Calculations on Cr2Nb3O10 (space group P42/mnm) with r²SCAN+U (remark: the magnetic order is undecided) yield a net magnetization of 0.47 Bohr magnetons per atom.